Calculated properties

According to r2SCAN, YRu4Sn6 (space group I-42m) has an yttrium electric field gradient (Vzz) of 9.47 ×10²¹ V/m², an Y quadrupolar asymmetry parameter ηQ of 0.00, a ruthenium electric field gradient (Vzz) of 5.45 ×10²¹ V/m², a Ru quadrupolar asymmetry parameter ηQ of 0.23, a magnitude of e²qQ/h at the Ru site of 60.6 MHz and a highest ν_NQR(Ru) of 18.0 MHz.
At the r2SCAN level, WO(P2O7) (space group Pnma) shows a tungsten electric field gradient (Vzz) of -13.0 ×10²¹ V/m² and a W quadrupolar asymmetry parameter ηQ of 0.96.